First-principles data

Crystal, Space group, System, Method, Remark, Result
otherwise clean Al0.5Ga0.5N(10-10), -, "reaction H* + H* → H2(g) (recombinative desorption) at two bonded surface atoms (Ga-H and N-H), 1.27 nm² cell", r2SCAN+rVV10, this method missed its lab check on barriers; one random arrangement of the alloy, E_act 2.44 eV; activation energy of the reverse reaction starting from the adsorbed products 0.70 eV
"Si(111), with one H on each top Si atom, after replacing 5.2 H per nm² by Cl", -, 1.15 nm² cell, r2SCAN+rVV10, this method missed its lab check on level shifts, "vacuum level offset between the modified and unmodified surfaces (modified minus unmodified), referenced to the bulk-like region of the slab 0.90 eV"
As on S's site in free-standing monolayer GaS, -, -, r2SCAN+rVV10+SOC, such values missed their lab check, (1+/0) CTL above the VBM -0.09 eV; donor ionization energy (1+/0) 2.89 eV; (+1/0) charge transition level relative to the vacuum level -6.58 eV; acceptor ionization energy (0/1-) 1.06 eV; (0/1-) CTL below the CBM 1.74 eV; (0/-1) charge transition level relative to the vacuum level -5.43 eV
gas-phase dissociation WF5(SMe)⁺ → WF4(SMe)⁺ + F, -, -, ωB97M-V//ωB97X-D3(BJ), not checked against measurements, D(0 K) 3.23 eV
"methylated amorphous SiO2 (a model of SiOCH), with 2.8 Si-CH3 and 1.4 OH per nm²", -, "reaction O-H* + AlCl3 → O-AlCl2* + HCl, 1.45 nm² cell", r2SCAN+rVV10, not checked against measurements; one patch of a glass that a learned potential made; the slab may have a lower form, "ΔE, separated reactants → adsorbed products -0.80 eV; reaction energy from the separated reactants to the separated products -0.26 eV; product desorption energy 0.54 eV"
RuF3 + H⁻ channel of DEA to gaseous RuHF3, -, -, r2SCAN-D4//ωB97X-D3(BJ), not checked against measurements; a ground state's spin is unsure, 0 K thermochemical threshold energy 1.61 eV
"fluorinated bixbyite In2O3(111), with 3.4 bridging F per nm²", -, "etch step *InF2 + HCl(g) → *InF2-Cl + H (on 1 O) (HCl splitting its H-Cl bond), 1.78 nm² cell", rev-vdW-DF2//r2SCAN+rVV10, not checked against measurements, product energy relative to the separated reactants -1.14 eV
gas-phase reaction TaI5 + HF → TaFI4 + HI, -, -, CCSD(T)//PBE0-D3(BJ), -, ΔrH(298 K) -32.2 kJ mol⁻¹
splitting of CHC* into C2* and H* on the IrAl(110) facet, -, -, non-spin-polarized r2SCAN+rVV10//rev-vdW-DF2 in VASP, the same calculation in rev-vdW-DF2 missed its lab check; these minima needn't be the lowest, forward reaction barrier relative to the local minimum directly before the TS 1.064 eV; barrier of the reverse reaction from the nearest minimum on the product side of the transition state 0.886 eV
a shorted capacitor of tetragonal (P4mm) PbTiO3 (001) between Pt(001) electrodes, -, "17 cation planes thick, ending in TiO2, fcc Pt strained to fit the film, abrupt single-domain model, with Sn in place of all the outermost cations at its top interface, polarized toward the top interface, at the interface that the polarization points toward", r2SCAN+rVV10, not checked against measurements, vertical distance between the outermost film cations and the electrode's surface plane 2.19 Å; buckling of the first electrode layer 0.00 Å; electrode Bader charge (half nearest the interface) -2.39 e/nm²; mean Bader charge on the outermost oxygen atoms of the film -1.22 e; maximum height of the film's O atoms above its outermost cation plane -0.79 Å
the first transition state in the aqueous cleavage of the Si-F bond of Si(OSiH3)3-F (a cluster model of fluorinated SiO2) by NH3, -, "3 further explicit waters, etchant at 1 mol/L, associative path; at this point: Si-N forms", B3LYP-D4/C-PCM, -, d(Si–F) for the bond to the leaving group 1.661 Å; magnitude of the unstable-mode frequency 176 cm-1; forming Si–N bond distance 2.504 Å; entering group–reaction centre–leaving group angle 177 °
SrPdTl2, Cmcm, "r2SCAN structure, axes a < c < b", HSE06 + Boltzmann transport with a constant mean free path, the same calculation in r2SCAN missed its lab check; a component's sign depends on the scattering that is assumed, "295 K ordinary Hall coeff. (low field, B along a, − for electrons, + for holes) -2.74 ×10⁻¹⁰ m³/C; ordinary Hall coefficient R0 at 295 K in a weak field parallel to b (negative for electron-like carriers) 0.202 ×10⁻¹⁰ m³/C; low-field ordinary Hall coefficient RH at 295 K for B ∥ c -1.24 ×10⁻¹⁰ m³/C; ordinary Hall coefficient R0 in the weak-field limit at 295 K, averaged over directions (negative for electron-like carriers) -1.26 ×10⁻¹⁰ m³/C"
"one Ta atom on a defect-free, freestanding hexagonal SiO2 bilayer", -, -, r2SCAN+rVV10, not checked against measurements; a lower path may be missing; assumes that the spin changes freely, cross-layer diffusion barrier from the global-minimum site 2.42 eV
amorphous InGaZnO4 with a low mass density of 4.75 g cm⁻³, -, "Ga atom (bonded to 4 O; 3.25 Å from the defect) at an O vacancy holding one H (charge +1; as H on metal; the missing O was bonded to 3 In; nearest metals In at 2.0 Å, In at 2.2 Å, In at 2.3 Å, Ga at 3.2 Å and Zn at 3.6 Å)", LAK on r2SCAN geometries, such values missed their lab check; a learned potential made the glass, ⁷¹Ga quadrupolar coupling constant C_Q 17.8 MHz
clean (0001) surface of ruthenium, -, "tricarbonyl(trimethylenemethane)ruthenium adsorbed on a full inhibitor layer of isopropanol (bound by iPrOH → C3H7O* + ½ H2; 3.8 per nm²), less one molecule per cell,, lateral cell area: 1.57 nm²", transition-state theory on r2SCAN+rVV10, "not checked against measurements; the inhibitors move aside, over an unknown barrier; with estimated vibrations", "Ea(molecular desorption, 250 °C) in the Arrhenius rate law 3.19 eV; log10 of the prefactor of molecular desorption in s⁻¹ at 250 °C 18.2; log10[k_des,mol (s⁻¹)] at 150 °C -19.9; log10[k_des,mol (s⁻¹)] at 250 °C -12.6; log10[k_des,mol (s⁻¹)] at 350 °C -7.6"
gas-phase reaction Sn(iPr)(NMe2)3 → SnH(NMe2)3 + propene, -, -, CCSD(T)//PBE0-D3(BJ), not checked against measurements, enthalpy of activation at 298 K (one step) 302.5 kJ mol⁻¹
non-crystalline In–Ga–Zn oxide with [In]:[Ga]:[Zn] = 10:1:1, -, "Ga atom (bonded to 4 O; 3.92 Å from the defect) at an O vacancy holding one H (charge +1; as H on metal; the missing O was bonded to 3 In; nearest metals In at 2.1 Å, In at 2.2 Å, In at 2.3 Å, In at 3.5 Å and In at 3.8 Å)", DFT (r2SCAN), "not checked against measurements; a learned potential made the glass; without the cell's charged background, about 0.2 eV higher per unit of positive charge; with the core hole its sign may differ", "ΔEB(Ga 1s, initial state) with respect to the pristine-film Ga average 0.20 eV; change in the atom's initial-state Ga 1s binding energy on introducing the defect 0.05 eV"
CoSi2, Fm-3m, "Ta on Si's site, rich limits set by the pure elements or spontaneous vacancies, ignoring other compounds", optB86b-vdW on r2SCAN geometries, not checked against measurements, dissolution energy of Ta from bulk Ta (Co-rich) -0.16 eV; dissolution energy of Ta from bulk Ta (Si-rich) 0.51 eV
Mn_Ni substitutional defect at the (011) twin boundary in MnP-type NiSi, -, one impurity atom per 0.66 nm², DFT (PBEsol), not checked against measurements, "ΔE_seg for the lowest-energy segregation site, bulk NiSi substitutional reference (negative = attractive) -0.11 eV"
unsupported 8-cation-layer (101) slab cleaved from ferroelectric o-ZrO2 (Pca21), -, "polarization along c, fluorine substituted for oxygen 2:1 on both surfaces, 3 O replaced per surface per 37 Å² cell", r2SCAN on r2SCAN+rVV10 geometries, not checked against measurements; includes the effect of the field from its faces' net charge; it may have no barrier to the lower form; only metastable, "surface excess energy per unit area, averaged over the top and bottom surfaces and referenced to the crystal and free HF and H2O at 0 K -0.926 J/m²; ΔE vs. bulk m-phase (P21/c) and free HF and H2O at 0 K -218.0 meV per cation; formation energy of the F-substituted slab from the clean slab and HF with loss of H2O, per O replaced by 2 F (negative if favourable) -2.181 eV"
Mo2C, Pbcn, "neutral C vacancy, removed C referred to the pure element", DFT (r2SCAN), not checked against measurements, E_form 1.02 eV
"surface reaction CH2CH_ads → C2H2_ads + H_ads on NiAl(110), Al/Ni termination", -, -, harmonic transition-state theory on rev-vdW-DF2, this method missed its lab check on barriers, "base-10 logarithm of the forward reaction rate constant in s⁻¹ at 200 °C 8.1; base-10 logarithm of the forward reaction rate constant in s⁻¹ at 300 °C 9.0; base-10 logarithm of the forward reaction rate constant in s⁻¹ at 400 °C 9.6; log₁₀(k_−1/s⁻¹), reverse step, per site with θ = 1 for each reacting adsorbate, T = 300 °C 5.4"
Co(cyclo[C(CHCH3)CHCHCHCH])(EtCp) adsorbed on Co(0001), -, -, rev-vdW-DF2, -, "net Bader charge of the adsorbate -1.03 e; adsorbate-induced work function change, one adsorbate per 1.33 nm² -1.43 eV; wavenumber of the stiffest harmonic adsorbate mode 3086 cm-1"
"(NH2 + H)/AlN(10-10) at full coverage (one NH2 atop each surface Al, one H atop each surface N)", -, "band of the antisymmetric C-H stretch of CH3 bonded to C (6 modes per cell) at the reacting site after the step N-H* + Hf(NEtMe)4 → N-Hf(NEtMe)3* + HNEtMe, lateral cell size 0.9 nm²", rev-vdW-DF2, the product may have lower forms, harmonic freq. (intensity-weighted avg.) 3010 cm-1
wurtzite zinc oxide, -, "Pd(Zn), total magnetic moment 3 μB for q = +1 and 2 μB for q = 0", HISS + one-dimensional multiphonon theory with HSE06 coupling, "such values missed their lab check badly, and real capture can be far faster", "direct multiphonon hole capture cross-section at 300 K, charge state 0 3.4e-16 cm²"
cubic strontium titanate, No. 221, "As(i), using elemental reference phases for the atomic chemical potentials", rev-vdW-DF2 with HSE06 band edges, a lower state may be missing; not checked against measurements, defect formation energy with EF halfway between the VBM and CBM 3.17 eV; equilibrium charge state for a mid-gap Fermi level 3 e
parallel-stacked 3-layer WS2 with an AbA BcB AbA sequence, -, "site letters run upward, anions uppercase, external field D/ε0 measured along the upward normal, nuclei fixed, step = V_above − V_below in vacuum once the external field's own potential is taken out", r2SCAN+rVV10, not checked against measurements, potential step under an external out-of-plane electric field of -2 V/nm -3059.1 mV; potential step under an external out-of-plane electric field of -1 V/nm -1529.4 mV; potential step under an external out-of-plane electric field of -0.4 V/nm -611.8 mV; potential step under an external out-of-plane electric field of 0 V/nm 0.0 mV; potential step under an external out-of-plane electric field of 0.4 V/nm 611.8 mV; potential step under an external out-of-plane electric field of 1 V/nm 1529.4 mV
α-alumina, No. 167, "C(Al)-C(Al), C1 geometry, q = -4", PBEsol at r2SCAN's lattice, -, C-C bond distance at the defect site 1.308 Å
amorphous In-Ga-Zn oxide (In:Ga:Zn = 2:3:1), -, "12 Zn atoms, defect-free, quenched sample 1", DFT (r2SCAN), such values missed their lab check; a learned potential made the glass, mean abs(C_Q) of Zn-67 over all sites 21.5 MHz; magnitude of the ⁶⁷Zn quadrupole coupling constant C_Q averaged over the 5 atoms with 4 O nearest neighbors 25.4 MHz; magnitude of the ⁶⁷Zn quadrupole coupling constant C_Q averaged over the 6 atoms with 5 O nearest neighbors 18.2 MHz
a-In-Zn-O (cation ratio In:Zn = 1:1), -, "O atom (bonded to 2 In and 2 Zn; 3.94 Å from the defect) at an O vacancy holding two H (charge +2; as one H on metal and a hydroxyl; the missing O was bonded to 4 In; nearest metals In at 2.0 Å, In at 2.1 Å, In at 2.4 Å, In at 2.6 Å and In at 3.5 Å)", LAK on r2SCAN geometries, such values missed their lab check; a learned potential made the glass, ¹⁷O quadrupolar coupling constant C_Q -2.30 MHz
the gas-phase dissociation MnOBr2 → MnOBr + Br, -, -, CCSD(T)//ωB97X-D3(BJ), not checked against measurements; some of this molecule's thresholds have a large triples correction; spin-contaminated, bond cleavage energy at 0 K 2.35 eV
vapor-phase oxidative addition (OA) step PtCl2(CO)2 + HI → PtHCl2I(CO)2, -, -, r2SCAN-D4//ωB97X-D3(BJ), the same calculation in ωB97M-V missed its lab check on transition metals' reaction enthalpies, reaction enthalpy ΔHr (298 K) 80.1 kJ mol⁻¹